Calculated properties

| crystal | space group | system | theory | result |
|---|---|---|---|---|
| Cu2GeTe3 | #44 | uniaxial [001] strain of -2.25% | DFT (PBEsol) | density of states within about 0.2 eV of the Fermi level 0.185 states/eV per atom; energy relative to the unstrained cell 1.563 meV/atom; uniaxial stress, positive in tension -0.811 GPa |
| ordered In0.5Al0.5P0.75As0.25 | #160 | uniaxial [0001] strain of -1% | r2SCAN meta-GGA | energy relative to the unstrained cell 0.970 meV/atom; uniaxial stress, positive in tension -1.315 GPa |
| Zn2Pd | #164 | - | DFT (PBEsol) | density of states within about 0.2 eV of the Fermi level 0.343 states/eV per atom; mean Fermi velocity 8.547 10⁵ m/s |
| RuNb | #129 | - | HSE06 hybrid DFT | calculated band gap 0.00 eV |